PBEsol+SOC run on Co7Nb2 (C2/m) finished: total magnetic moment per atom = 0.61 Bohr magnetons per atom
MVS run on ZnAuNi2 (P4/mmm) finished: total magnetic moment per atom = 0.17 Bohr magnetons per atom